DFT results

GGA-PBE run on Pd2Ge in P6_3/mmc, hexagonal finished: volume = 15.3 Å³/atom
DFT-LDA run on Pb2HfTiO6 in P4/mmm, at 10 GPa finished: volume = 12.1 Å³/atom